DFT results

## trigonal HgGe₂Br₆ (space group P3̄m1, no. 164)
rSCAN results
mean electron mass: 0.63 m_e

## orthorhombic Li₂MnCl₄ (space group Fmmm, no. 69)
PBE results
volume: 19.8 Å³/atom

## rhombohedral perovskite BiAlO₃, under biaxial strain of -1% in the (0001) plane
CHGNet 0.3.0+D3(BJ) (machine-learned potential) results
volume: 10.9 Å³/atom

## CsSrCl3 (space group Cm), +1.5% uniaxial strain along [100]
optB88-vdW results
remark: doubtful
mean electron mass: 0.40 m_e

## rhombohedral CaZnO₂ (space group R3̄m, no. 166), ordered R3̄m structure with 25% unlike-atom pairs
r2SCAN+D3(BJ)-ATM results
volume: 11.5 Å³/atom

## orthorhombic Cd₃SeTe₂ (space group Imm2, no. 44), under biaxial strain of -1.5% in the (010) plane
r²SCAN results
longest distance from Se to its first shell of neighbours: 2.675 Å
strain normal to the (010) plane: 1.472 %

## Ni2AuSn (space group P42/mmc)
PBEsol results
remark: doubtful: it includes the strain energy of another functional's geometry
energy relative to the Fm-3m order: 67.29 meV/atom

## orthorhombic HfW₃O₈ (space group Immm, no. 71), cell parameters taken from HfTi₃O₈
PBE results
mean distance to the nearest neighbour: 1.965 Å
mean distance from the W site to its 6 nearest neighbours: 1.996 Å